Simulation summary

HSE06 ΔSCF on r2SCAN geometries gives an O atom (neighbours Ga at 1.84 Å (which has 4 O), Ga at 1.85 Å (5 O), Zn at 2.09 Å (4 O)) in non-crystalline Ga-Zn oxide of metal composition Ga:Zn = 2:1 (pristine, quenched model 4) (remark: not checked against measurements; a learned potential made the glass) an O 1s chemical shift in binding energy, referenced to the average of all O sites in the defect-free film of -0.25 eV. HSE06 ΔSCF gives an O atom (bonded to 1 H at 0.97 Å and 2 Hf at 2.15 to 2.18 Å; bonded to the added H; 0.1 Å into the amorphous InGa3Zn2O8 from the interface) at an O vacancy with added 2 H (charge +4; 1.0 Å into the amorphous HfO2 from the interface) in a stack of a-HfO2-coated a-InGa3Zn2O8 (remark: atoms' shifts narrowly missed their lab check; one small model of the interface; includes a wider rearrangement of the stack; the passivant doesn't stay bonded at the defect) a ΔBE(O 1s) vs. the interior mean of defect-free amorphous InGa3Zn2O8 of 1.64 eV. r2SCAN ΔSCF on r2SCAN+rVV10 geometries gives an O atom (in C4H9O; bonded to C, and to Zr of the surface; accepting an H bond from O) of reacted tBuOH (split into C4H9O (on Zr) and H (on O)) on clean (-111)-oriented monoclinic ZrO2 surface (surface coverage 0.75 nm⁻²) (remark: not checked against measurements; other products may be lower) a core-level O 1s binding-energy shift (relative to O bonded to H and C in gaseous tBuOH) of -2.60 eV, an initial-state part of the O 1s shift (relative to O bonded to H and C in gaseous tBuOH) of -0.04 eV and a final-state (screening) part of the O 1s shift (relative to O bonded to H and C in gaseous tBuOH) of -2.56 eV. PBEsol ΔSCF on r2SCAN+rVV10 geometries gives an O atom (bonded to C and Hf, and to Hf of the surface; one of 2 alike) of intact adsorbed Hf(OiPr)4 on monoclinic HfO2(-111) hydroxylated to 2.3 bridged and 2.3 terminal OH groups/nm² (surface coverage 0.57 nm⁻²) (remark: not checked against measurements) a core-level O 1s binding-energy shift (relative to O bonded to C and Hf in gaseous Hf(OiPr)4) of -0.18 eV. r2SCAN ΔSCF on r2SCAN+rVV10 geometries gives a surface O atom (bonded to 2 La, and to Mo of the adsorbate; 1.0 Å above the adsorbate-free surface's top heavy atom) beside intact adsorbed MoF6 on bare hexagonal La2O3(0001) (coverage 0.83 per nm²) (remark: its lab check passed, but had no case like this; partly dissociated, with a bond stretched by over 18%; the substrate's O line converged slowly; at best metastable, as a reacted form is lower; a bond of the surface opens; a little less sure, as it converged slowly) an O 1s BE shift from the substrate signal of 2.98 eV and an O 1s core-level shift from the substrate line (final-state part only) of 0.47 eV. r2SCAN ΔSCF predicts that an O atom (neighbours Ga at 2.08 Å (which has 4 O), In at 2.09 Å (5 O), In at 2.14 Å (5 O), In at 2.50 Å (6 O); 2.47 Å from the defect) at an O vacancy (charge +2; the missing O was bonded to 1 In, 1 Ga and 1 Zn; nearest metals Ga at 2.2 Å, In at 2.5 Å, Zn at 2.6 Å, In at 3.1 Å and Ga at 3.5 Å) in amorphous In-Ga-Zn oxide (In:Ga:Zn = 3:2:1) (remark: not checked against measurements; a learned potential made the glass; without the cell's charged background, about 0.2 eV higher per unit of positive charge) has an O 1s chemical shift in binding energy, referenced to the average of all O sites in the defect-free film of 0.71 eV. HSE06 ΔSCF on r2SCAN geometries gives an O atom (neighbours In at 2.12 Å (which has 5 O), In at 2.13 Å (5 O), In at 2.42 Å (5 O), In at 2.49 Å (6 O); 2.44 Å from the defect) at an O vacancy (charge +2; the missing O was bonded to 4 In; nearest metals In at 2.4 Å, In at 2.4 Å, In at 2.7 Å, In at 2.9 Å and Zn at 3.6 Å) in non-crystalline In-Zn oxide of metal composition In:Zn = 2:1 (remark: not checked against measurements; a learned potential made the glass; without the cell's charged background, about 0.2 eV higher per unit of positive charge) an O 1s chemical shift in binding energy, referenced to the average of all O sites in the defect-free film of 0.06 eV. r2SCAN ΔSCF predicts that an O atom (neighbours Ga at 1.84 Å (which has 4 O), Ga at 1.88 Å (4 O), In at 2.15 Å (6 O)) in amorphous InGaZnO_x (In/Ga/Zn molar ratio 1/4/1) (pristine, quenched model 8) (remark: not checked against measurements; a learned potential made the glass) has an O 1s chemical shift in binding energy, referenced to the average of all O sites in the defect-free film of -0.15 eV. HSE06 ΔSCF on r2SCAN geometries gives a complex of a La-on-Al substitution and a Cl-on-O substitution in alpha-Al2O3 (charge +1, atom: O with 4 Al at 1.89 to 2.13 Å and 1 La at 2.68 Å, 2.7 Å from the defect) (remark: such values missed their lab check) a ΔBE(O 1s) vs. defect-free bulk of 0.40 eV. PBEsol ΔSCF on HSE06 geometries predicts that an O atom (bonded to 2 Si at 1.60 to 1.72 Å with an angle of 138°; 3.4 Å from the defect's centre; 0.1 Å into the amorphous SiO2 from the interface) at interstitial H (charge -1; 2.6 Å into the Si from the interface) in a stack of SiO2 film on the Si(110) substrate (remark: atoms' shifts narrowly missed their lab check; one small model of the interface) has a ΔBE(O 1s) vs. the interior mean of defect-free amorphous SiO2 of -2.15 eV, an initial-state O 1s CLS vs. the mean line of the defect-free a-SiO2 interior of -0.93 eV and a final-state relaxation component of the oxygen 1s photoemission shift from the average line inside the amorphous SiO2 before the defect is introduced of -1.22 eV.